Calculated properties

r²SCAN-L predicts that the (001) surface of CaZnP (space group C2/m) (18.8 Å film) has an electron affinity of 1.94 eV.
r2SCAN gives the (101̄0) surface of GaAl₂P₃ (space group No. 157) (11.6 Å thick) an electron affinity of 3.84 eV.